First-principles data

formula  space group  method  result
Na2WO2F4  No. 60  r²SCAN  electric field gradient Vzz at W 31.2 ×10²¹ V/m²; η of the EFG at W 0.77; electric field gradient Vzz at O 5.22 ×10²¹ V/m²; η of the EFG at O 0.17; magnitude of the O quadrupole coupling constant 3.23 MHz; highest-frequency O NQR line 0.963 MHz
Y2PtAgGa4  No. 38  r²SCAN  B0 105 GPa
Ta3Nb4Ni6  No. 166  r²SCAN  avg. Bader charge (Ta) 0.56 e; avg. Bader charge (Nb) 0.71 e; avg. Bader charge (Ni) -0.75 e
Ta4Ir5  No. 139  r²SCAN  avg. Bader charge (Ta) 1.19 e; avg. Bader charge (Ir) -0.95 e
Ta4ZnGaC2  No. 187  r²SCAN  nearest-neighbour Ta–C distance 2.16 angstrom; nearest-neighbour Ta–Ga distance 2.81 angstrom; nearest-neighbour Ta–Zn distance 2.83 angstrom
Y5Sc4Pd4  No. 87  r²SCAN  magnitude of the Pd quadrupole coupling constant 157 MHz; highest-frequency Pd NQR line 42.0 MHz
LaAlO3  P-1  r²SCAN  effective mass of holes in a direction inclined at 13° to [1−10] 5.4 m₀; effective mass of holes in a direction inclined at 13° to [110] 14 m₀; mh at 8° to the (001) plane normal 19 m₀
Ba2Tb2Cu2Ti2O11  P4/mmm  r²SCAN  conduction-band density-of-states effective mass 2.2 m₀; effective conduction band density of states (300 K) 8.1e+19 cm⁻³; ΔE to next CB (same spin) 0.00 eV; effective hole mass 0.58 m₀; density of states effective mass of holes 2.6 m₀; effective density of states in the valence band at 300 K 1.1e+20 cm⁻³
TaMnRu2  Fm-3m  r²SCAN  avg. Bader charge (Ta) 1.31 e; avg. Bader charge (Mn) 0.70 e; avg. Bader charge (Ru) -1.01 e
Sr3Ir3Ga8  No. 71  r²SCAN  width of the hyperbolic frequency range 0.00 eV; ⟨ε2^inter⟩ (800–2500 nm) 33
Y2IrPtAl4  No. 38  r²SCAN  CIELAB lightness L* 78; CIE a* 1; b* 6; chroma (C*ab) 6
AgAu6Zn3  No. 11  r²SCAN  average Bader volume of Ag 15.9 Å^3; average Bader volume of Au 19.1 Å^3; average Bader volume of Zn 11.1 Å^3
TiTa2O6  No. 12  r2SCAN+U  hole effective mass along [010] 0.67 m₀; effective mass of holes in a direction inclined at 2° to [101] 0.90 m₀; effective mass of holes in a direction inclined at 11° to [10−1] 7.0 m₀
K3NaPu2O9  No. 164  r2SCAN+U  potassium 3p occupation number per atom 6.0; occupied K 3p band centre relative to the VBM -11.58 eV; plutonium 6d occupation number per atom 1.7; occupied Pu 6d band centre relative to the VBM -3.21 eV; plutonium 5f occupation number per atom 4.7; occupied Pu 5f band centre relative to the VBM -1.96 eV
Zr2TiPt  No. 123  r²SCAN  interband contribution to ε2 at 0.5 eV 75; interband contribution to ε2 at 0.75 eV 57; interband contribution to ε2 at 1 eV 37; interband contribution to ε2 at 1.25 eV 39; interband contribution to ε2 at 1.5 eV 32; interband contribution to ε2 at 2 eV 21
LaMg2Cu2Sn2  No. 166  r²SCAN  electric field gradient Vzz at Sn 3.48 ×10²¹ V/m²; η of the EFG at Sn 0.00
LaPdAl  Pbcm  r²SCAN  width of the hyperbolic frequency range 0.00 eV; ⟨ε2^inter⟩ (800–2500 nm) 44
Rb2Na4Be2O5  No. 136  r²SCAN  formation energy relative to the convex hull 0.0 meV per atom; atomisation energy per atom 4.02 eV per atom; ρ 3.29 g/cm3
UCrGa2  No. 11  r²SCAN  formation energy from the elements -0.19 eV per atom
Hf3RhIrCuAl3  P-6  r²SCAN  ρλ figure of merit along the worst transport axis 110 ×10⁻¹⁶ Ω m²
LaMg4Ag2  No. 136  r²SCAN  average volume per atom 23.0 Å³ per atom
La2CdO2S2  P42/nmc  r²SCAN  lanthanum 5d occupation number per atom 1.3; occupied La 5d band centre relative to the VBM -2.69 eV; lanthanum 4f occupation number per atom 0.2; occupied La 4f band centre relative to the VBM -1.80 eV; cadmium 4d occupation number per atom 10; occupied Cd 4d band centre relative to the VBM -7.67 eV
Sr2ThH8  No. 71  r²SCAN  average volume per atom 12.0 Å³ per atom
Ra2ThS4  No. 55  r2SCAN+rVV10  theoretical minimum direct band gap with spin-orbit coupling 2.88 eV
PtCrTaO6  No. 102  r2SCAN+U  nearest-neighbour Ta–O distance 1.96 angstrom; nearest-neighbour Cr–O distance 1.97 angstrom; nearest-neighbour Pt–O distance 1.99 angstrom
V4Ru3Ir  No. 47  r²SCAN  interband contribution to ε2 at 3 eV 35; interband contribution to ε2 at 5 eV 11
sillenite-type Bi12O16(PO4)  -  r²SCAN  G-modulus 29.3 GPa; modulus of elasticity 75.1 GPa; Poisson's ratio ν 0.28; ρ 8.89 g/cm3; B 57.0 GPa; universal anisotropy index A^U 0.20
Y2MoC2  P42/mnm  r²SCAN  ⟨ε2^inter⟩ (800–2500 nm) 23
ScRh2P2  No. 139  r²SCAN  avg. Bader charge (Sc) 1.65 e; avg. Bader charge (Rh) -0.38 e; avg. Bader charge (P) -0.45 e
Sc2MgInN  No. 123  r²SCAN  nearest-neighbour Mg–N distance 2.17 angstrom; nearest-neighbour Sc–N distance 2.23 angstrom; nearest-neighbour Sc–In distance 3.11 angstrom
Sr4Pt3Ag  No. 25  r²SCAN  DOS at the Fermi level (SOC included) 0.29 per eV per atom
ZrS  No. 194  r²SCAN  interband contribution to ε2 at 3 eV 8.6; interband contribution to ε2 at 5 eV 6.1